DFT results

Task: estimate the r2SCAN result for CsAgCdTe2 in I-4m2, No. 119.
Answer: lattice constant a 4.636 Å and lattice constant c 16.00 Å